DFT results

amorphous HfO2 with 6.7 OH per nm², surface O atom (bonded to H and Hf, and to Hf of the adsorbate; donating an H bond to O; level with the adsorbate-free surface's top heavy atom) beside intact adsorbed HfCp(NMe2)3, coverage 0.84 per nm²; HSE06 ΔSCF on r2SCAN+rVV10 geometries (remark: its lab check passed, but had no case like this; one small patch, and a learned potential made the glass; at best metastable, as a reacted form is lower; a bond of the surface opens); binding energy E_b of the oxygen 1s level with respect to the vacuum level of the surface without adsorbates (calibrated to one measured line): 535.52 eV; O 1s BE shift from the substrate signal: 1.17 eV
bare MgO(100), surface O atom (bonded to 5 Mg, and to C of the adsorbate; 0.1 Å above the adsorbate-free surface's top heavy atom) beside intact adsorbed CO2, coverage 0.71 per nm²; HSE06 ΔSCF on r2SCAN+rVV10 geometries; binding energy E_b of the oxygen 1s level with respect to the vacuum level of the surface without adsorbates (calibrated to one measured line): 536.27 eV; O 1s BE shift from the substrate signal: 2.57 eV